DFT results

Formula; System; Method; Remark; Shortest Hf–O bond length [Å]; Hf-O bond length (max) [Å]; Hf(surface)-O(adsorbate) bond distance [Å]; Hf(surface)-C(adsorbate) bond distance [Å]
clean m-HfO2(001); "surface Hf atom (bonded to 4 O, and to O and C of the adsorbate; 0.7 Å below the adsorbate-free surface's top heavy atom) beside reacted AlMe2(OiPr) (split into C4H10AlO (on Hf and O) and CH3 (on Hf)), adsorbed at a surface density of 0.95 × 10¹⁴ per cm²"; r²SCAN+rVV10; "the surface is metastable, as it has a lower form; other products may be lower"; 1.91; 2.23; 2.27; 2.36